First-principles data

| formula | symmetry | system | method | remark | result |
|---|---|---|---|---|---|
| Mg4RhCd | P4/mmm | - | WC | - | DOS near EF (about ±0.2 eV) 0.334 states/eV per atom |
| NbVPt8 | Cmmm | on the lattice of NbVAu8 | r²SCAN | - | DOS near EF (about ±0.2 eV) 1.226 states/eV per atom |
| BaIrSnO6 | P312 | - | mBEEF | not the ground state | DOS near EF (about ±0.2 eV) 0.204 states/eV per atom; spin polarisation in the vicinity of the Fermi level 82.82 %; largest local magnetic moment (spin contribution) 1.494 μ_B |
| HfZr2Zn3 | P4/mmm | - | r2SCAN+rVV10 | - | DOS near EF (about ±0.2 eV) 0.213 states/eV per atom |
| HfTaWMo | Pmmm | - | LDA | - | DOS near EF (about ±0.2 eV) 1.220 states/eV per atom; Fermi-surface average of vF 5.088 10⁵ m/s |
| Mo2VSi6 | C222 | - | LAK | - | DOS near EF (about ±0.2 eV) 0.286 states/eV per atom |
| Ni2PdIn | P4/mmm | - | OFR2 | - | DOS near EF (about ±0.2 eV) 0.844 states/eV per atom; spin polarisation in the vicinity of the Fermi level -58.94 %; largest local magnetic moment (spin contribution) 0.346 μ_B |
| AlB2-type calcium disilicide | - | - | HSE06 | - | DOS near EF (about ±0.2 eV) 0.443 states/eV per atom; Fermi-surface average of vF 7.614 10⁵ m/s |
| MgCdHgMnO4 | Cm | on the lattice of MgCdHgZnO4 | r²SCAN | - | DOS near EF (about ±0.2 eV) 0.137 states/eV per atom; spin polarisation in the vicinity of the Fermi level 57.07 %; largest local magnetic moment (spin contribution) 3.931 μ_B |
| Hf3S2SeTe3 | R3 | -3% biaxial strain in the (0001) plane | mBEEF | - | DOS near EF (about ±0.2 eV) 0.242 states/eV per atom |
| TaAlSi | Fdd2 | - | PBEsol | - | DOS near EF (about ±0.2 eV) 0.309 states/eV per atom; Hill shear modulus 101.4 GPa; Hill-averaged Young's modulus 253.6 GPa; directionally averaged bare plasma frequency 4.243 eV; product of resistivity and electron mean free path, averaged over directions 16.83 10⁻¹⁶ Ω m²; Poisson's ratio from the Hill-averaged bulk and shear moduli 0.250 |
| SnSbSe | Pmn21 | - | LAK | - | DOS near EF (about ±0.2 eV) 0.383 states/eV per atom |
| TaNi6Sn | P4/mmm | on the lattice of TaPt6Sn | PBEsol | - | DOS near EF (about ±0.2 eV) 0.733 states/eV per atom |
| Mo2Al | P63/mmc | - | HSE06 | - | DOS near EF (about ±0.2 eV) 0.662 states/eV per atom |
| TiGeAs | P4/nmm | - | LDA (VWN) | - | DOS near EF (about ±0.2 eV) 0.399 states/eV per atom |
| Ti6GeSi2 | P-62m | - | HSE06 | - | DOS near EF (about ±0.2 eV) 0.436 states/eV per atom |
| TiWS3Se | P3m1 | - | rVV10 | - | DOS near EF (about ±0.2 eV) 0.421 states/eV per atom; Hill shear modulus 26.75 GPa; Hill-averaged Young's modulus 68.49 GPa; stiffness matrix element C11 171.1 GPa; stiffness matrix element C12 51.48 GPa; stiffness matrix element C13 12.77 GPa |
| Hf4PtPd | P4/mmm | +2.4% uniaxial strain along [001], other dimensions held | LDA | - | DOS near EF (about ±0.2 eV) 0.612 states/eV per atom |
| Ti5Te | Cmmm | - | r²SCAN | - | DOS near EF (about ±0.2 eV) 1.156 states/eV per atom; Hill shear modulus 44.71 GPa; Hill-averaged Young's modulus 118.8 GPa; Poisson's ratio from the Hill-averaged bulk and shear moduli 0.328; longitudinal wave velocity of the polycrystalline aggregate 5.518 km/s; shear sound speed (polycrystalline) 2.790 km/s |
| InAu2Bi | Pmmn | - | r²SCAN | - | DOS near EF (about ±0.2 eV) 0.377 states/eV per atom; Hill shear modulus 18.08 GPa; Hill-averaged Young's modulus 50.63 GPa; Poisson's ratio from the Hill-averaged bulk and shear moduli 0.400; longitudinal wave velocity of the polycrystalline aggregate 2.962 km/s; shear sound speed (polycrystalline) 1.208 km/s |
| ZnInCd3 | Cm | on the lattice of ZnInGa3 | optB88-vdW | - | DOS near EF (about ±0.2 eV) 0.400 states/eV per atom |
| TaSi4C3Ge2 | Cm | - | r²SCAN | - | DOS near EF (about ±0.2 eV) 0.315 states/eV per atom |
| anti-NiAs-type rhodium monoboride | - | - | vdW-DF3-opt1 | - | DOS near EF (about ±0.2 eV) 0.133 states/eV per atom |
| BaAuGe2 | R-3m | - | WC | - | DOS near EF (about ±0.2 eV) 0.338 states/eV per atom; Fermi-surface average of vF 6.718 10⁵ m/s |